Simulation summary

- amorphous indium zinc oxide with an atomic In:Zn ratio of 1:3, O atom (bonded to 2 In and 2 Zn; 3.88 Å from the defect) at interstitial H (charge +1; as a hydroxyl; nearest metals Zn at 2.3 Å, Zn at 2.4 Å, Zn at 2.5 Å, Zn at 2.6 Å and Zn at 2.7 Å): r2SCAN (remark: not checked against measurements; a learned potential made the glass; without the cell's charged background, about 0.2 eV higher per unit of positive charge; with the core hole its sign may differ) O 1s binding energy shift in the initial-state approximation, relative to the O mean in the pristine film 0.07 eV, O 1s binding energy shift in the initial-state approximation, relative to the same atom without the defect 0.16 eV
- amorphous In-Ga-Zn oxide (In:Ga:Zn = 2:2:1), O atom (bonded to 2 In, 1 Ga and 1 Zn; 3.03 Å from the defect) at interstitial H (charge +1; as a hydroxyl; nearest metals Ga at 2.3 Å, Ga at 2.5 Å, Ga at 2.6 Å, In at 2.7 Å and In at 3.5 Å): r2SCAN (remark: not checked against measurements; a learned potential made the glass; includes a lasting rearrangement of the glass; without the cell's charged background, about 0.2 eV higher per unit of positive charge; with the core hole its sign may differ) O 1s binding energy shift in the initial-state approximation, relative to the O mean in the pristine film 0.08 eV, O 1s binding energy shift in the initial-state approximation, relative to the same atom without the defect 0.14 eV
- a-InGaZnO (In:Ga:Zn = 1:3:2), O atom (bonded to 1 Ga and 2 Zn; 3.28 Å from the defect) at interstitial H (charge +1; as a hydroxyl; nearest metals Zn at 2.4 Å, In at 2.4 Å, Zn at 2.5 Å, Zn at 2.7 Å and Zn at 2.7 Å): r2SCAN (remark: not checked against measurements; a learned potential made the glass; without the cell's charged background, about 0.2 eV higher per unit of positive charge; with the core hole its sign may differ) O 1s binding energy shift in the initial-state approximation, relative to the O mean in the pristine film -0.39 eV, O 1s binding energy shift in the initial-state approximation, relative to the same atom without the defect 0.11 eV
- amorphous gallium zinc oxide with an atomic Ga:Zn ratio of 5:1, O atom (bonded to 3 Ga; 3.01 Å from the defect) at an O vacancy holding two H (charge +2; as one H on metal and a hydroxyl; the missing O was bonded to 2 Ga and 2 Zn; nearest metals Ga at 1.8 Å, Zn at 2.2 Å, Ga at 2.3 Å, Zn at 2.5 Å and Ga at 3.2 Å): r2SCAN (remark: not checked against measurements; a learned potential made the glass; without the cell's charged background, about 0.2 eV higher per unit of positive charge; with the core hole its sign may differ) O 1s binding energy shift in the initial-state approximation, relative to the O mean in the pristine film 0.84 eV, O 1s binding energy shift in the initial-state approximation, relative to the same atom without the defect 0.36 eV
- a-InGaZnO (In:Ga:Zn = 3:2:1), O atom (bonded to 2 In and 1 Zn; 3.65 Å from the defect) at interstitial H (charge -1; as a hydroxyl; nearest metals In at 2.6 Å, In at 2.7 Å, In at 2.9 Å, In at 2.9 Å and Ga at 3.2 Å): r2SCAN (remark: not checked against measurements; a learned potential made the glass; it may ionize in a larger cell; metals trap two of the electrons, and in HSE06 such forms are almost never as stable as charge +1; without the cell's charged background, about 0.2 eV higher per unit of positive charge; with the core hole its sign may differ) O 1s binding energy shift in the initial-state approximation, relative to the O mean in the pristine film -0.61 eV, O 1s binding energy shift in the initial-state approximation, relative to the same atom without the defect -0.01 eV
- amorphous In-Ga-Zn oxide (In:Ga:Zn = 5:1:6), O atom (bonded to 1 In and 3 Zn; 3.99 Å from the defect) at interstitial H (charge -1; as a hydroxyl; nearest metals Zn at 2.5 Å, In at 2.6 Å, In at 2.6 Å, Ga at 2.7 Å and Zn at 2.9 Å): r2SCAN (remark: not checked against measurements; a learned potential made the glass; it may ionize in a larger cell; metals trap two of the electrons, and in HSE06 such forms are almost never as stable as charge +1; without the cell's charged background, about 0.2 eV higher per unit of positive charge; with the core hole its sign may differ) O 1s binding energy shift in the initial-state approximation, relative to the O mean in the pristine film -0.12 eV, O 1s binding energy shift in the initial-state approximation, relative to the same atom without the defect 0.11 eV
- a-InGaZnO (In:Ga:Zn = 2:1:1), O atom (neighbours Ga at 1.86 Å (which has 5 O), Zn at 1.87 Å (4 O), In at 2.05 Å (5 O); 2.51 Å from the defect) at an O vacancy (charge +2; the missing O was bonded to 2 In and 2 Zn; nearest metals Zn at 2.2 Å, Zn at 2.4 Å, In at 2.5 Å, In at 2.7 Å and Ga at 2.9 Å): r2SCAN (remark: not checked against measurements; a learned potential made the glass; includes a lasting rearrangement of the glass; without the cell's charged background, about 0.2 eV higher per unit of positive charge; with the core hole its sign may differ) O 1s binding energy shift in the initial-state approximation, relative to the O mean in the pristine film 0.08 eV, O 1s binding energy shift in the initial-state approximation, relative to the same atom without the defect 0.62 eV
- a-InGaZnO (In:Ga:Zn = 2:1:2), O atom (bonded to 1 In and 3 Zn; 3.73 Å from the defect) at an O vacancy holding two H (charge +2; as one H on metal and a hydroxyl; the missing O was bonded to 2 In and 2 Zn; nearest metals In at 2.2 Å, In at 2.6 Å, Zn at 2.7 Å, Zn at 3.0 Å and In at 3.8 Å): r2SCAN (remark: not checked against measurements; a learned potential made the glass; the structure isn't a minimum in HSE06; without the cell's charged background, about 0.2 eV higher per unit of positive charge; with the core hole its sign may differ) O 1s binding energy shift in the initial-state approximation, relative to the O mean in the pristine film 0.11 eV, O 1s binding energy shift in the initial-state approximation, relative to the same atom without the defect 0.29 eV
- amorphous indium zinc oxide with an atomic In:Zn ratio of 1:1, O atom (bonded to 4 In; 2.72 Å from the defect) at an O vacancy (charge +2; the missing O was bonded to 4 In; nearest metals In at 2.1 Å, In at 2.3 Å, In at 2.3 Å, In at 2.6 Å and Zn at 3.0 Å): r2SCAN (remark: not checked against measurements; a learned potential made the glass; without the cell's charged background, about 0.2 eV higher per unit of positive charge; with the core hole its sign may differ) O 1s binding energy shift in the initial-state approximation, relative to the O mean in the pristine film 0.13 eV, O 1s binding energy shift in the initial-state approximation, relative to the same atom without the defect -0.21 eV
- low-density a-InGaZnO4 (ρ = 4.75 g/cm³), O atom (bonded to 2 In and 1 Ga; 3.68 Å from the defect) at an O vacancy (charge +2; the missing O was bonded to 1 In and 2 Ga; nearest metals In at 2.0 Å, Ga at 2.7 Å, Ga at 3.0 Å, Ga at 3.2 Å and Ga at 3.7 Å): r2SCAN (remark: not checked against measurements; a learned potential made the glass; includes a lasting rearrangement of the glass; without the cell's charged background, about 0.2 eV higher per unit of positive charge; with the core hole its sign may differ) O 1s binding energy shift in the initial-state approximation, relative to the O mean in the pristine film -0.09 eV, O 1s binding energy shift in the initial-state approximation, relative to the same atom without the defect -0.30 eV
- amorphous In-Ga-Zn oxide (In:Ga:Zn = 1:1:4), O atom (bonded to 1 Ga and 3 Zn; 2.49 Å from the defect) at an O vacancy holding two H (charge +2; as one H on metal and a hydroxyl; the missing O was bonded to 4 Zn; nearest metals Zn at 2.0 Å, Zn at 2.3 Å, Zn at 2.3 Å, Zn at 2.3 Å and Zn at 3.5 Å): r2SCAN (remark: not checked against measurements; a learned potential made the glass; without the cell's charged background, about 0.2 eV higher per unit of positive charge; with the core hole its sign may differ) O 1s binding energy shift in the initial-state approximation, relative to the O mean in the pristine film -0.15 eV, O 1s binding energy shift in the initial-state approximation, relative to the same atom without the defect -0.22 eV
- amorphous In-Ga oxide (In:Ga = 1:5), O atom (bonded to 1 In and 2 Ga; 3.72 Å from the defect) at an O vacancy (charge 0; the missing O was bonded to 3 Ga; nearest metals Ga at 1.4 Å, Ga at 1.5 Å, Ga at 2.3 Å, Ga at 2.7 Å and Ga at 3.4 Å): r2SCAN (remark: not checked against measurements; a learned potential made the glass; includes a lasting rearrangement of the glass; with the core hole its sign may differ) O 1s binding energy shift in the initial-state approximation, relative to the O mean in the pristine film -0.38 eV, O 1s binding energy shift in the initial-state approximation, relative to the same atom without the defect -0.03 eV